| formula | space group | method | result |
|---|---|---|---|
| Y2InAs | Cmcm | the RPA on formation and cohesion (on PBEsol's orbitals) | cohesive energy in the random-phase approximation 4.40 eV atom⁻¹ |
| Tl2BaGeTe4 | I-42m | r2SCAN+rVV10 | theoretical band gap 0.34 eV |
| Ca2Co3O7 | C2/m | r2SCAN | volume 9.6 A^3/atom |
| Na4Ge2Te5 | P-1 | r2SCAN+rVV10 | formation energy per atom -0.70 eV atom⁻¹ |